Calculated properties

Ta₂Co (I4/mcm), Au replacing Co (Au_Co), sublattice concentration 1/8
functional: PET-OMat-S (machine-learned potential)
substitutional energy: 0.99 eV

Au₃Ge₂ (P-1), (010) facet, slab thickness = 10.5 Å
functional: DFT-PBEsol
average DOS within approximately ±0.2 eV of the Fermi level: 0.437 states/eV per atom